At the ωB97M-V/SMD//B3LYP-D4 with 12 explicit outer waters level, the aqueous-phase conversion of [Sn(OH)(H<sub>2</sub>O)<sub>3</sub>]⁺ to [Sn(OH)<sub>2</sub>(H<sub>2</sub>O)] with release of H<sub>2</sub>O and H⁺ (remark: this method missed its lab check; the method's mean absolute error on like measurements is 1.6 log units) shows an acid dissociation exponent at 25 °C of 6.2 and a standard Gibbs free energy change for the reaction at 25 °C of 35.5 kJ mol⁻¹.